reaction Rh(hfac)(CO)2* → Rh(CF3C(O)CC(CF3)O)(CO)2* + H* on Rh(111) precovered with 0.6 hfac per nm², 1.57 nm² cell, hfac: hexafluoroacetylacetonate
functional: rev-vdW-DF2
carbon-hydrogen distance in the activated complex (bond being broken): 1.57 Å
magnitude of the imaginary frequency at the transition state in the rigid-slab approximation: 864 cm^-1
net Bader charge on the adsorbate in the activated complex: -0.83 e
zero-point energy correction to the forward activation energy: -0.17 eV